Compound & Case & Method & Remark & Enthalpy at 298 K relative to the separated reactants [kJ/mol] \\
\hline
product complex for the gas-phase silylation reaction Co(CH2CHCH2)(CO)3 + Si2Cl6 → Co(SiCl3)(CO)3 + SiCl3CH2CHCH2 & multiplicity: singlet & PW6B95-D3(BJ)//ωB97X-D3(BJ) & not checked against measurements & -93.6 \\